Calculated properties

r2SCAN predicts that Zn2SnS4 (P-42m) has a nearest-neighbour Zn–S distance of 2.34 Å and a nearest-neighbour Sn–S distance of 2.42 Å.
r2SCAN predicts that the lanthanum gallium germanide La2Ga3Ge4 (#64) has a nearest-neighbour Ga–Ge distance of 2.52 Å and a nearest-neighbour La–Ge distance of 3.15 Å.
r2SCAN predicts that the cobalt gallium sulfide Co4GaS8 (#216) has a nearest-neighbour Co–S distance of 2.21 Å and a nearest-neighbour Ga–S distance of 2.28 Å.
r2SCAN predicts that V6Au2CN (#123) has a nearest-neighbour V–N distance of 1.99 Å, a nearest-neighbour V–C distance of 2.00 Å and a nearest-neighbour V–Au distance of 2.83 Å.
r2SCAN gives the magnesium palladium selenide Mg2Pd8Se (#71) a nearest-neighbour Pd–Se distance of 2.41 Å, a nearest-neighbour Mg–Pd distance of 2.71 Å and a closest Pd–Pd contact distance of 2.71 Å.
r2SCAN gives intermetallic TaNbAu (#11) a closest Ta–Ta contact distance of 2.79 Å, a closest Nb–Nb contact distance of 2.80 Å and a nearest-neighbour Ta–Au distance of 2.80 Å.
r2SCAN predicts that intermetallic Mg3Ag3Zn2 (#71) has a nearest-neighbour Ag–Zn distance of 2.68 Å and a nearest-neighbour Mg–Ag distance of 2.81 Å.
r2SCAN predicts that Mg3ZrPt4 (Pmma) has a nearest-neighbour Mg–Pt distance of 2.73 Å and a nearest-neighbour Zr–Pt distance of 2.81 Å.
r2SCAN predicts that Zr6P5 (C2/m) has a nearest-neighbour Zr–P distance of 2.50 Å.
r2SCAN predicts that ThPtH (P21/m) has a nearest-neighbour Th–H distance of 2.38 Å and a closest Pt–Pt contact distance of 2.79 Å.
r2SCAN gives Fe3RhIr3 (P63/m) a nearest-neighbour Fe–Ir distance of 2.58 Å and a nearest-neighbour Rh–Ir distance of 2.66 Å.
r2SCAN predicts that Rb2Hf3OF12 (#166) has a nearest-neighbour Hf–F distance of 1.98 Å, a nearest-neighbour Hf–O distance of 2.06 Å and a nearest-neighbour Rb–F distance of 2.70 Å.